Calculated properties

Crystal & Space group & Method & Computed energy gap [eV] \\
\hline
AcCrMoO6 & P312 & r²SCAN+U & 1.49 \\
Rb3PaU2O9 & P-3m1 & r²SCAN & 1.76 \\
CsRb₃Tl₂F₆ & C2/m & HSE06 & 5.24 \\
Zr4GaSi & I422 & r²SCAN & 0.00 \\
tavorite LiMg(SO₄)F & - & HSE06 & 8.24 \\
Ta₂NbMo & Fm-3m & r²SCAN & 0.00 \\
Cs4HBr2F & P2/m & HSE06 & 4.30 \\
C22H28MgN2O10 & P-1 & HSE06 & 3.59 \\
K₃PuNb₂O₉ & P-3m1 & r²SCAN+U & 1.73 \\
TiNb14In & P4/mmm & r²SCAN & 0.00 \\
InNbCl₆ & C2/m & HSE06 & 2.45 \\
TlSr₂NbO₆ & P2₁/c & HSE06 & 3.51 \\